Calculated properties

## Br₃CdIn (Pnma)
r2SCAN+rVV10 results
calculated smallest direct gap: 2.551 eV

## Ba₂GaNbO₆ (Fm3̄m)
HSE06 results
calculated smallest direct gap: 4.959 eV

## Al₂As₅In₄N (P3m1), pressurized to 1.5 GPa
revM06 results
calculated smallest direct gap: 1.309 eV

## GeIn₄O₁₄Si₃ (R3̄m)
PBEsol results
calculated smallest direct gap: 2.060 eV

## F₃P (Ama2), +1.5% (100) biaxial strain
r2SCAN+D3(BJ) results
calculated smallest direct gap: 6.338 eV

## K₂NaP (P6₃/mmc)
B1WC results
calculated smallest direct gap: 1.196 eV

## Cd₃STe₄Zn₂ (Cm), pressurized to 1 GPa
LDA results
calculated smallest direct gap: 0.585 eV

## HfSn2O6 (P-31m)
LDA results
calculated smallest direct gap: 2.852 eV

## In₂O₇Si₂ (Fd3̄m), applied [001]–[110] shear of +5.4%
HSE06 results
calculated smallest direct gap: 4.335 eV
energy relative to the unstrained cell: 7.628 meV/atom
shear stress: 4.807 GPa

## Cd3HgS4 (Pmm2)
GW (G0W0@HSE06) results
calculated smallest direct gap: 1.824 eV

## Cd₂S₅Te₃Zn₆ (P3m1)
HSE06 results
calculated smallest direct gap: 0.632 eV

## S (Pnnm), pressurized to 4.5 GPa
rev-vdW-DF2 results
calculated smallest direct gap: 1.635 eV

## AlO₈Ta₂Y (I4̄)
r2SCAN results
calculated smallest direct gap: 3.928 eV

## BaCaHP (P6₃mc)
HSE06 results
calculated smallest direct gap: 2.534 eV
hole mass (harmonic mean over directions): 1.630 m_e

## GePbSi₃ (Imm2)
r2SCAN results
remark: doubtful: the gap is so narrow that the bands may be crossed or inverted
calculated smallest direct gap: 0.549 eV

## ordered Sn₀.₇₅Ge₀.₂₅O₂ (Pmmm), -1% (010) biaxial strain
HSE06@PBE results
calculated smallest direct gap: 2.809 eV

## GaHf₂O₆Rb (P4/mmm), +1.5% (110) biaxial strain
HSE06@PBE results
calculated smallest direct gap: 3.524 eV

## Ag₂HgSe₂SiTe₂ (Pm), -3.6% strain applied along the [001] axis
M06-SX results
calculated smallest direct gap: 0.681 eV

## HS₂Sb (C2/m)
ωB97X results
calculated smallest direct gap: 6.732 eV
median energy of the optical transitions: 9.729 eV

## Be₂HgTe₅Zn₂ (I4̄m2)
evGW0@r2SCAN results
calculated smallest direct gap: 2.239 eV

## thortveitite-type O₇Sc₂Si₂, pressurized to 7.5 GPa
HSE06 results
calculated smallest direct gap: 6.788 eV
hole mass (harmonic mean over directions): 2.643 m_e

## Se₃Zr (Cmcm), -1% (010) biaxial strain
HSE06+D3(BJ) results
calculated smallest direct gap: 1.240 eV

## Ge₂HgO₅ (P1̄)
GW (G0W0@HSE06) results
calculated smallest direct gap: 3.577 eV

## Cd₂Hg₂MgTe₅ (R3m)
HSE06 results
calculated smallest direct gap: 0.856 eV

## BGaN₂ (P4̄m2), +1% strain applied along the [110] axis
SCAN+rVV10 results
calculated smallest direct gap: 3.873 eV

## C₂In₄SSe (I4̄)
optB88-vdW results
calculated smallest direct gap: 0.299 eV

## beta-SnSe (Cmcm), at 0.5 GPa
HISS results
calculated smallest direct gap: 0.857 eV
lab value: SnSe (orthorhombic, Pnma) at ambient pressure: smallest direct gap = 1.2 eV (300 K)

## BaGeO₆Te (P6̄c2)
mBJ results
calculated smallest direct gap: 5.359 eV

## TiSiO4 (I41/a), +4.5% uniaxial strain along [110]
HSE06 results
calculated smallest direct gap: 3.997 eV

## C9H5N (P-1), at 1 GPa
HSE06+D3(BJ) results
calculated smallest direct gap: 3.944 eV

## Cd₂SeTe₃Zn₂ (P4̄m2)
GW (G0W0@HSE06) results
calculated smallest direct gap: 1.944 eV
median energy of the optical transitions: 5.610 eV

## Al₅As₂PSb₂ (I4̄m2)
HSEsol results
calculated smallest direct gap: 1.438 eV
hole mass (harmonic mean over directions): 0.242 m_e